SCAN predicts that Na substituting for Cr in C15 NbCr2 (space group Fd-3m) (1 in 16) has a density of states within about 0.4 eV of the Fermi level of 0.869 states/eV per atom. r2SCAN+SOC gives a (001)-oriented Mo3Pt2N surface (space group P4132, no. 213) (6.8-Å-thick slab) (remark: doubtful: it includes the strain energy of another functional's geometry) a surface energy of 2.8 J/m2. MGGAC gives S at the O position in Hf6O (space group C2/m, no. 12) (1-in-4 replacement) a density of states within about 0.4 eV of the Fermi level of 0.495 states/eV per atom. PBEsol gives SrMgAgAuZn (space group C2, no. 5) a volume of 22 Å³/atom. r2SCAN+rVV10 predicts that Sn at the Fe position in L10 FePt (1-in-16 replacement) has a density of states within about 0.4 eV of the Fermi level of 0.576 states/eV per atom, a spin polarisation near the Fermi level of -54.20 %, a net spin moment of the cell of 53.47 μB and a largest spin moment on one atom of 3.318 μB. HSE06 predicts that a neutral missing Au atom in NiAuZn6 (space group P4/mmm, no. 123) (32-site supercell) has a density of states within about 0.4 eV of the Fermi level of 0.240 states/eV per atom. PBEsol gives As at the Si position in monoclinic Pt3Si (1-in-8 replacement) a density of states within about 0.4 eV of the Fermi level of 0.341 states/eV per atom. N12 gives a (010)-oriented CaMgNi2In4 surface (space group Amm2, no. 38) (10.5-Å-thick slab) a work function of 3.6 eV. TASK predicts that Zn3CdSSe2Te (space group Pm, no. 6) has a hole mass (harmonic mean over directions) of 0.331 m_e. r2SCAN+D4+SOC gives a (110)-oriented fluorite-type RaF2 surface (4.5-Å-thick slab) an ionization energy of 6.8 eV. r2SCAN predicts that Be substituting for Au in delta-AuSn (space group P63/mmc) (1 in 16) has a lattice constant a of 4.363 Å, a lattice constant c of 5.516 Å, a mean distance from the doped site to its 8 nearest neighbours of 2.736 Å and a change in volume per atom of -1.149 %. HSE06+D3(BJ) predicts that Sn4PtS8Se2 (space group Cm, no. 8) has a calculated smallest direct gap of 1.987 eV. r2SCAN predicts that the (001) surface of AuO (space group C2/c) (7.7 Å film) has a calculated band gap of 0.0 eV. r2SCAN+D3(BJ)-ATM gives Na at the Mg position (next to 1 S and 3 Se) in MgCdSSe (space group Cm, no. 8) (1-in-8 replacement) (remark: doubtful: it includes the strain energy of another functional's geometry) a substitution energy of 2.3 eV. r2SCAN predicts that S at the F position in LiF2H (space group R-3m, no. 166) (1-in-16 replacement) (remark: doubtful: two programs disagree under PBEsol) has a largest spin moment on one atom of 0.551 μB. PBEsol gives a (110)-oriented VS surface (space group Pnma, no. 62) (6.9-Å-thick slab) a work function of 4.2 eV. r2SCAN+D3(BJ) predicts that CuB2C8N8 (space group C2/m, no. 12) has a volume of 15 Å³/atom. r2SCAN gives a neutral Zn antisite on the Te site in CaZnTeO5 (space group C2/c, no. 15) (32-site supercell) a mean outward shift of the defect site's first shell of neighbours of 0.061 Å and a largest shift of a host atom of 0.300 Å. TASK gives a (100)-oriented PdAg3 surface (space group Pmmn, no. 59) (4.7-Å-thick slab) a density of states within about 0.2 eV of the Fermi level of 0.318 states/eV per atom. AM05 gives a neutral missing Ir atom (site 2 of 3) in La2Ir4CuGa3 (space group P-4m2, no. 115) (30-site supercell) a density of states within about 0.4 eV of the Fermi level of 0.497 states/eV per atom. r2SCAN predicts that Ba at the Sr position in Sr3ScCrO6 (space group R-3c, no. 167) (with 8.33% barium) (remark: not the ground state) has a net spin moment of the cell of 12 μB and a largest spin moment on one atom of 2.497 μB. r2SCAN predicts that a (010)-oriented Ca2Zn3In surface (space group Cm, no. 8) (9.1-Å-thick slab) has a density of states within about 0.2 eV of the Fermi level of 0.591 states/eV per atom. r2SCAN+rVV10+SOC predicts that a (100)-oriented SrRhZn surface (space group P4/nmm, no. 129) (11.2-Å-thick slab) has a work function of 3.0 eV. r2SCAN predicts that W at the Ru position in orthorhombic RuB2 (1-in-8 replacement) has a substitution energy of -0.2 eV.